Calculated properties

When La3RhAg2In3 [P31m] is calculated with HSE03, the DOS within ~0.4 eV of E_F is 0.790 states/eV per atom.